According to PET-OMAD-S (machine-learned potential), Si4CGe3 (Amm2, no. 38) (-3% uniaxial strain along [100]) has a strain energy Es of 6.756 meV per atom and a longitudinal stress in uniaxial tension (+) or compression (−) of -4.024 GPa.
According to MACE-MPA-0 (machine-learned potential), Pb5S3Te2 (R-3m, no. 166) (+0.8% biaxial strain in the (0001) plane) has a strain energy Es of 0.709 meV per atom and a mean in-plane stress σ∥ (positive = tensile) of 0.468 GPa.
According to non-SCC DFTB (tight binding), α-cristobalite SiO2 (-1% uniaxial strain along [001]) has a strain energy Es of 0.155 meV per atom and a longitudinal stress in uniaxial tension (+) or compression (−) of -0.368 GPa.
According to MACE-MPA-0 (machine-learned potential), Co3NiSi8 (Cmmm) (-3% biaxial strain in the (001) plane) has a strain energy Es of 27.41 meV per atom and a mean in-plane stress σ∥ (positive = tensile) of -11.71 GPa.